Calculated properties

Calculations on CdZrO3 in Pnma (at 10 GPa) with DD-RSH-CAM yield a calculated minimum direct band gap of 5.307 eV.
With HSE06 hybrid DFT, we obtain for Ga3InAs2P2 in Pmm2, #25 a calculated minimum direct band gap of 1.508 eV.
With B1WC, we obtain for MoY2Pb3O9 in P-3m1, #164 a calculated minimum direct band gap of 3.383 eV.
With GW (G0W0 from HSE06), we obtain for In2CdGeP4 in I-42m, #121 (lattice parameters set to CdIn2GeAs4 values) a calculated minimum direct band gap of 0.924 eV.
With r²SCAN0, we obtain for Zn2Sn2P3Sb in C2 a calculated minimum direct band gap of 1.814 eV.
With revPBE0, we obtain for BeAs2 in C2/c, #15 (under 8 GPa) a calculated minimum direct band gap of 1.781 eV.
With TASK, we obtain for C2H12B2N2 in P21/c, #14 a calculated minimum direct band gap of 8.499 eV.
Calculations on SNF3 in Pnma, #62 (under 6 GPa) with r²SCAN+D3(BJ) yield a calculated minimum direct band gap of 4.937 eV.
With LDA (VWN), we obtain for GeSi5N8 in I-4, #82 a calculated minimum direct band gap of 3.743 eV.
Calculations on SeS2 in R-3m with DD-RSH-CAM yield a calculated minimum direct band gap of 1.322 eV.
Calculations on C20H18 in C2 (at 1.5 GPa) with GLLB-SC yield a calculated minimum direct band gap of 4.473 eV.
With evGW0@PBEsol, we obtain for Na6Si2O7 in P2/c, #13 a calculated minimum direct band gap of 6.482 eV.
With HSE06+D3, we obtain for C7H6N4Se3 in P-1, #2 a calculated minimum direct band gap of 2.548 eV.
With LAK, we obtain for SnAl2MgO6 in R3, #146 a calculated minimum direct band gap of 4.633 eV.
Calculations on C12H4P2Se2 in P-1 (at 6 GPa) with HSEsol yield a calculated minimum direct band gap of 0.683 eV.
Calculations on CrIn2O6 in I-42m, #121 (lattice parameters set to In2MoO6 values) with GGA-PBEsol yield a calculated minimum direct band gap of 1.752 eV.
With DSH, we obtain for C18H8Se4 in P21/c, #14 (lattice parameters set to C18H8S4 values) a calculated minimum direct band gap of 3.062 eV.
Calculations on C14H14N4O4 in P-1 (at 1 GPa) with HSE06+D3 yield a calculated minimum direct band gap of 3.151 eV.
Calculations on Bi3InSTe5 in Cm, #8 with optB88-vdW yield a calculated minimum direct band gap of 0.892 eV.
With HSE06@PBE, we obtain for scheelite-type NaO4I (+1% biaxial strain parallel to (001), zero out-of-plane strain) a calculated minimum direct band gap of 3.992 eV.
Calculations on Sr2YBiO2Te3 in Cm (+2.4% biaxial strain in the (001) plane) with GGA-PBEsol yield a calculated minimum direct band gap of 1.852 eV.
With HSE06 hybrid DFT, we obtain for Mg2TiSiN4 in Pmn21 a calculated minimum direct band gap of 4.370 eV.
Calculations on Rb2PdO2 in Immm with r²SCANh yield a calculated minimum direct band gap of 2.750 eV.
With HSE06+D3(BJ), we obtain for C5H9NO3S in P1, #1 (under 4.5 GPa) a calculated minimum direct band gap of 5.538 eV.